DFT results

At the HSE06+SOC level, n-type conduction in Sr2Sn3O8 (No. 12) shows a S (900 K, doping 1e+18 cm⁻³) of -509 μV K⁻¹, a S (900 K, doping 1e+19 cm⁻³) of -313 μV K⁻¹ and a S (900 K, doping 1e+20 cm⁻³) of -136 μV K⁻¹.